Calculated properties

Within r2SCAN, SnCu4Be2GeS8 (space group C2) is found to have a theoretical density of 4.210 g/cm^3, an avg. NN distance r_NN of 2.190 Å, an a of 7.433 Å, a b-axis lattice constant of 10.28 Å, a c lattice constant of 7.438 Å and a lattice parameter β (conventional cell) of 90.02 deg.